First-principles data

Task: estimate the one-shot HSE06 on r²SCAN+rVV10 orbitals and geometries result for an M-phase (P21/c) Hf₀.₅Zr₀.₅O₂ (100) film with 6 layers of metal ions and vacuum on both sides (Hf and Zr in alternate planes, with 1 × (O replaced by NH) on each face per 27 Å² cell) (remark: not checked against measurements; sensitive to the arrangement of H).
Answer: change in ionisation energy from the bare film (from the bulk band edge, mean of both faces) -1.48 eV

Task: estimate the one-shot HSE06 on r²SCAN+rVV10 orbitals and geometries result for a free-standing (100) film of 8 cation layers cut from polar orthorhombic (Pca21) HfO2 (polar axis c, with 2 H2O taken up on each face per 25 Å² cell) (remark: not checked against measurements; sensitive to the arrangement of H).
Answer: change in ionisation energy from the bare film (from the bulk band edge, mean of both faces) -1.79 eV